DFT results

[HSE] tetragonal Sr2Au3Al4Sb in P-4m2, no. 115, point defect Zn_Au (4-fold site), 1-in-12 replacement: DOS within ~0.4 eV of EF = 0.358 states/eV per atom